Computed values

CaO$_{8}$ThV$_{2}$ (I$\bar{4}$) | r2SCAN+U | cell volume per atom 12.6 Å3/atom
Cu$_{4}$Ga$_{2}$MgNiS$_{8}$ (I$\bar{4}$m2) | r2SCAN | cell volume per atom 18.5 Å3/atom
FeGeO3F (Amm2), temperature: 300, grain: 20 | Boltzmann equation in PET-OMat, on a structure that the potential relaxed and DFT didn't | average lattice thermal conductivity at room temperature for a grain size of 20 nm (BTE, machine-learning potential) 7.36 W m-1 K-1
SrWO$_{4}$ (strontium tungstate) (P2$_{1}$/c) | DD-r2SCANH with spin-orbit coupling | calculated band gap 8.01 eV
LiRbSi$_{2}$Te$_{3}$ (R3c) | r2SCAN | ρ 3.73 g/cm3 | signed distance to the hull of all other phases (positive above) 273 meV/atom | cohesive energy 3.01 eV/atom
AsCd$_{2}$In$_{6}$P$_{9}$Sn$_{2}$(50$\bar{1}$) surface (C2) | r2SCAN+rVV10 | surface energy 0.84 J/m^2
GaGeNO$_{2}$ (C2/m) | r2SCAN | ρ 6.02 g/cm3 | signed distance to the hull of all other phases (positive above) 82 meV/atom
BiLi$_{3}$Nd$_{2}$O$_{12}$Te$_{2}$ (I4$_{1}$/acd) | r2SCAN | cell volume per atom 12.5 Å3/atom
phenacite-type zinc germanate | r2SCAN | ρ 4.78 g/cm3 | cohesive energy 4.34 eV/atom [experiment: density = 4.82 g/cm³ (hexagonal)]
tetragonal CeC2 (I4/mmm) | r2SCAN | maximum on-site magnetic moment 0.73 μ_B | magnetization 0.00 T | magnitude of the spin polarisation of the Fermi-level density of states 0.00 % | ferromagnetic stabilization energy relative to the lowest competing magnetic order -9 meV per magnetic atom [experiment: ordered moment = 1.74 μB (tetragonal, for Ce, 4.2 K)]
Ti$_{3}$O$_{5}$ (trititanium pentoxide) (Cc) | r2SCAN+U | calculated E$_{P}$ at the smallest direct gap 0.02 eV | calculated offset of the absorption edge above E$_{g}$ 0.04 eV | birefringence value (Δn) at λ = 589 nm 0.183 | optical constant n at 589 nm 2.06 [experiment: Ti3O5 (C2/m): refractive index = 2.19 (at 589 nm, least principal value)]
BaHfK$_{3}$Nb$_{6}$O$_{21}$Rb$_{3}$ (P1) | DD-r2SCANH with spin-orbit coupling | calculated band gap 4.39 eV
Ba$_{6}$BrNSn$_{2}$ (R$\bar{3}$) | HSE06 | calculated direct gap E$_{g}$^dir 0.78 eV
GdLu$_{3}$O$_{6}$ (R3) | HSE06 | calculated band gap 5.75 eV
CdHg$_{3}$Te$_{4}$ (P$\bar{4}$3m) | r2SCAN+rVV10 | formation enthalpy -0.25 eV/atom
Hf6TaN8 (Fm-3m) | r2SCAN | ρ 12.58 g/cm3 | signed distance to the hull of all other phases (positive above) 35 meV/atom | cohesive energy 7.47 eV/atom | DOS(E$_{F}$) 0.24 per eV per atom